Calculated properties

Crystal & Space group & Method & a [Å] & c [Å] & Mass density [g/cm3] & Average nearest-neighbor distance ⟨d_NN⟩ [Å] \\
\hline
Ti3VC2P2 & P-3m1 & DFT (r2SCAN) & 3.155 & 22.57 & 4.790 & 2.221 \\